First-principles data

According to PBEsol ΔSCF on HSE06 geometries, an O atom (bonded to 1 H at 0.97 Å and 1 Si at 1.60 Å with an angle of 125°; bonded to the added H; 1.2 Å into the amorphous SiO2 from the interface at the C face (000-1) of 4H-SiC) at interstitial H (charge 0; spin moment 1 μB; 1.0 Å into the amorphous SiO2 from the interface at the C face (000-1) of 4H-SiC) in a stack of nitrided SiO2 on the polar faces of 4H-SiC (remark: atoms' shifts narrowly missed their lab check; one small model of the interface; the mean of any spin-split line; the H stays a proton, with its electrons on the stack's own atoms) has an oxygen 1s binding energy minus its average over the interior of the amorphous SiO2 lacking the defect of -0.38 eV.